DFT results

Calculations on Ba3SrAu4Sn2 (C2) with PET-MAD-S 1.6 (machine-learned potential) yield a heat of formation of -0.8 eV atom⁻¹.

Calculations on Y7Co2Te2 (Imm2) with MACE-MPA-0 (machine-learned potential) yield a heat of formation of -0.6 eV atom⁻¹.